- β-Si<sub>3</sub>N<sub>4</sub>(0001) with surface group densities of 6.0 nm⁻² (OH) and 6.0 nm⁻² (NH), H2O adsorbed on a full inhibitor layer of (dimethylamino)trimethylsilane (bound by SiMe3(NMe2) + H* → SiC3H9* + C2H7N; 2.0 per nm²), in-plane cell area 1.50 nm², pressure of the gas 10 Pa: transition-state theory on optB88-vdW//r2SCAN+rVV10 (remark: r2SCAN+rVV10 missed its lab check on layers' densities and losses; the slab has a lower form) log10 of the equilibrium fractional coverage by the intact molecule, ignoring reactions (250 °C) -8.4
- yttrium-doped wurtzite Al<sub>0.75</sub>Sc<sub>0.25</sub>N (4.17% of cation sites), zero pressure, one Al<sub>34</sub>Sc<sub>12</sub>Y<sub>2</sub>N<sub>48</sub> SQS, single-domain state: DFT (PBEsol) (remark: not checked against measurements) piezoelectric constant e33 2.38 C/m², piezoelectric constant e31 -0.75 C/m², piezoelectric constant e15 -0.30 C/m², piezoelectric constant e31,f of a clamped film -2.15 C/m²
- 5-coordinated surface site of GaF<sub>3</sub> (01-12), reaction Ga* + F* + C2H6(g) → Ga(C2H5)* + HF(g) at a top Ga atom (originally bonded to 5 F), surface area of 2.01 nm² per cell: RPBE//r2SCAN+rVV10 (remark: not checked against measurements; a state may be metastable) reaction energy of the ligand's uptake 1.79 eV
- unsupported 8-cation-layer HfO<sub>2</sub> (110) slab cleaved from the monoclinic P21/c phase, after adsorption of 5 H<sub>2</sub>O per 38 Å² on each of the two surfaces: r2SCAN+rVV10 (remark: not checked against measurements; some molecules are loosely bound and turn easily; sensitive to the arrangement of H; the k-mesh can miss a band edge) electron affinity (from the bulk band edge, mean of both faces) 2.14 eV
- adsorbed CH<sub>3</sub>C on the (111) surface of copper, in-plane cell area 0.9 nm²: rev-vdW-DF2 work function (7.8 per nm²) 3.39 eV, mean Bader charge per adsorbate (7.8 per nm²) -0.42 e, work function (8.9 per nm²) 3.35 eV, mean Bader charge per adsorbate (8.9 per nm²) -0.43 e
- hydroxylated α-cristobalite SiO<sub>2</sub>(101) with 4.9 single silanols per nm², reaction O-MoOCl3* + H2O → O-MoCl3(OH)2* (addition across a double bond; following O-H* + MoOCl4 → O-MoOCl3* + HCl; the grafted Mo is bonded to one O of the surface), A = 1.63 nm² per surface cell: r2SCAN+rVV10 (remark: not checked against measurements) adsorption energy before reaction (negative if bound) -0.96 eV, reaction energy (from the separated reactants to the product) 0.16 eV, reaction energy (from the separated reactants to the product, at the best site found) 0.04 eV
- gaseous BF(NH2)2, name: diaminofluoroborane: binary-encounter-Bethe (BEB) theory on Hartree-Fock orbitals with an ωB97M-V threshold (remark: not checked against measurements) total electron-impact ionization cross section at 70 eV 7.19 Å², total electron-impact ionization cross section at 100 eV 7.32 Å², total electron-impact ionization cross section at 200 eV 6.20 Å², total electron-impact ionization cross section at 500 eV 3.84 Å², total electron-impact ionization cross section at 1000 eV 2.38 Å²
- amorphous InGaZnO4, Zn atom (neighbours O at 1.95, 1.96 and 2.01 Å; H at 1.64 Å; nearest metal Ga at 2.83 Å; 1.64 Å from the defect) at interstitial H (charge -1; as H on metal; nearest metals Zn at 1.7 Å, Ga at 1.7 Å, Ga at 3.1 Å, In at 3.4 Å and In at 3.4 Å): r2SCAN ΔSCF (remark: not checked against measurements; a learned potential made the glass; usually not the lowest form at this charge; includes a lasting rearrangement of the glass; without the cell's charged background, about 0.2 eV higher per unit of positive charge) core-level Zn 2p binding-energy shift (relative to its element's mean in the defect-free film) 0.16 eV
- N<sub>2</sub>H<sub>4</sub> on the 0.25 ML hcp-O (2×2) precovered Ru(0001) surface, not dissociated, surface concentration 0.99E14 cm-2: r2SCAN+rVV10 shortest bond from adsorbate N to surface Ru 2.18 Å, shortest hydrogen bond (N-H···O, from the adsorbate's H to the acceptor) 2.14 Å, largest change in N-N bond length on adsorption 0.017 Å, largest change in N-H bond length on adsorption 0.009 Å
- gas-phase reaction Rh(allyl)(chd) + NH3 → Rh(NH2)(chd) + propene, chd: 1,3-cyclohexadiene: PBE0-D3(BJ) (remark: not checked against measurements) reaction enthalpy at 298 K 78.8 kJ/mol, reaction entropy at 298 K and 1 bar 40 J/(mol K)
- amorphous indium gallium oxide with an atomic In:Ga ratio of 3:1, H atom (of a hydroxyl; nearest O at 0.994 and 1.68 Å; its O has In at 2.18 Å (which has 6 O), In at 2.23 Å (6 O), In at 2.30 Å (5 O)) at interstitial H (charge -1; as a hydroxyl; nearest metals In at 2.7 Å, In at 2.7 Å, In at 2.7 Å, In at 2.8 Å and In at 2.9 Å): LAK on r2SCAN geometries (remark: such values missed their lab check, which had only other elements; a learned potential made the glass; it may ionize in a larger cell; metals trap two of the electrons, and in HSE06 such forms are almost never as stable as charge +1) quadrupole coupling C_Q of ²H 0.202 MHz, field-gradient asymmetry η 0.04
- gas-phase dissociative ionization e⁻ + Hf(SiMe3)Cl3 → HfCl3⁺ + SiMe3 + 2 e⁻: r2SCAN-D4//ωB97X-D3(BJ) (remark: not checked against measurements) thermochemical threshold energy at 0 K 10.30 eV
- dimerized Si(100) (2×1) fully covered by OH/H pairs, one per dimer, with the OH groups in line along one side of the row, Cl atom (bonded to Si of the surface) of reacted SiHCl3 (split into Cl2H2OSi (with OH from the slab, with no bond to the surface) and Cl (on Si)), adsorption density 0.85 nm⁻²: r2SCAN ΔSCF on r2SCAN+rVV10 geometries (remark: not checked against measurements; other products may be lower) core-level Cl 2p3/2 binding-energy shift (relative to Cl bonded to Si in gaseous SiHCl3) -3.02 eV, initial-state part of the Cl 2p3/2 shift (relative to Cl bonded to Si in gaseous SiHCl3) -0.85 eV, final-state (screening) part of the Cl 2p3/2 shift (relative to Cl bonded to Si in gaseous SiHCl3) -2.17 eV
- the aqueous equilibrium [PdCl2(H2O)2] + Cl⁻ ⇌ [PdCl3(H2O)]⁻ + H2O: ωB97M-V/SMD//B3LYP-D4 with 12 explicit outer waters plus a DLPNO-CCSD(T) correction found without them (remark: the same calculation in ωB97M-V/SMD missed its lab check; the method's mean absolute error on like measurements is 2.3 log units) log10 of the binding constant at 25 °C 3.4
- gas-phase dissociative electron attachment e⁻ + Ge(O)Me → GeMe + O⁻: CCSD(T)//ωB97X-D3(BJ) (remark: not checked against measurements) thermochemical threshold energy at 0 K 3.30 eV
- the aqueous reaction CH3COOH + SiF(NH2)2(NHSiH3) → SiF(NH2)2(OC(O)(CH3)) + SiH3(NH2), undissociated molecules at 1 mol/L in pure water, no explicit solvent: r2SCAN-D4/SMD//B3LYP-D4 (remark: checked against only a few measurements) Gibbs energy of reaction at 25 °C -18.6 kJ/mol
- (Al, Ta) co-doped rutile TiO<sub>2</sub> with 1 Al and 1 Ta on Ti sites in 8 formula units, (110) film with in-plane lattice fixed to SnO<sub>2</sub>, most favorable arrangement found, space group Cm, No. 8, a ≤ b in the ideal rutile frame: r2SCAN+rVV10 (remark: this method missed its lab check; functionals give different space groups; for one orientation of the dopants; the cell is polar, so this may be a frozen ferroelectric's response; r2SCAN+rVV10 missed a lab check of how strain shifts anatase's soft mode; undoped rutile TiO2 comes out much too soft) soft-mode frequency along a 60 cm-1, soft-mode frequency along b 60 cm-1, soft-mode frequency along c 89 cm-1, soft-mode share of the ionic permittivity along a 0.16, soft-mode share of the ionic permittivity along b 0.16, soft-mode share of the ionic permittivity along c 0.16
- bare Mo(110), reaction [C6H5N]H* + ZnEt2 → [C6H5N]ZnEt* + C2H6 (ZnEt2 = diethylzinc) at a full inhibitor layer of aniline (bound by aniline → C6H6N* + ½ H2; 2.6 per nm²), 1.54 nm² cell: optB88-vdW//r2SCAN+rVV10 (remark: not checked against measurements) transition-state energy (relative to the separated reactants) 0.91 eV, reaction energy (from the separated reactants to the separated products) -0.91 eV
- clean Co(0001), reaction HfCl4 → HfCl3* + Cl* at a full inhibitor layer of acetylacetone (enol) (bound by Hacac → C5H7O2* + ½ H2; 2.7 per nm²), less one molecule per cell,, A = 1.47 nm² per cell: optB88-vdW//r2SCAN+rVV10 (remark: not checked against measurements) reaction energy (from the separated reactants to the adsorbed products) -1.61 eV
- fourth transition state in the aqueous cleavage of the Ge-N bond of Ge(OH)3-NHGeH3 (a cluster model of germanium oxynitride) by F⁻, 3 further explicit waters, etchant at 1 mol/L, associative path; at this point: Ge-N breaks: ωB97M-V/SMD//B3LYP-D4 Ge-N Wiberg bond order (bond to the leaving group) 0.09, intrinsic atomic orbital charge on the central Ge 1.73 e, intrinsic atomic orbital charge on the leaving N -0.94 e
- OH-terminated wz-CoO(0001), 5.7 bridge-bonded OH per nm², a model for cobalt's native oxide, bis(ethylcyclopentadienyl)ruthenium adsorbed on a full inhibitor layer of acetic acid (bound by AcOH + OH* → C2H3O2* + H2O; 5.7 per nm²), A = 1.40 nm² per cell: transition-state theory on r2SCAN+rVV10 (remark: not checked against measurements; with estimated vibrations) log10 of the rate constant of molecular desorption in s⁻¹ (150 °C) 11.9
- the aqueous equilibrium [SiF(OH)3] + H2O ⇌ [SiF(OH)4]⁻ + H⁺: r2SCAN-D4/SMD//B3LYP-D4 with 12 explicit outer waters (remark: the same calculation in ωB97M-V/SMD missed its lab check; the method's mean absolute error on like measurements is 2.6 log units) pKa at 25 °C 7.4
- gaseous TiH2Cl2, name: dichlorodihydridotitanium: ωB97X-D3(BJ) zero-point energy 0.408 eV, lowest harmonic wavenumber 105 cm-1, highest harmonic wavenumber 1868 cm-1
- silver–tungsten neutral-atom pair in isolation, for the lowest state found, signed by the polarity of the tungsten end: scalar-relativistic r2SCAN dipole moment (0.9 Å apart) 3.01 D, dipole moment (1 Å apart) 3.10 D, dipole moment (1.1 Å apart) 3.14 D, dipole moment (1.2 Å apart) 1.22 D, dipole moment (1.3 Å apart) 1.47 D, dipole moment (1.4 Å apart) 2.65 D